Calculated properties

When GeIn2S2Te2 [I-4m2] (on the lattice of GeSc2S2Te2) is calculated with DFT (PBEsol), the mean NN distance is 2.675 Å and the ⟨d⟩ from the In site to its 6 NNs is 2.811 Å. When Co3Pt2Cu3 [P4mm] is calculated with DFT-LDA, the near-Fermi-level density of states (DOS, window half-width ≈ 0.2 eV) is 0.913 states/eV per atom, the spin polarization P close to the Fermi level is -51.52 % and the largest local magnetic moment (spin contribution) is 1.644 μB.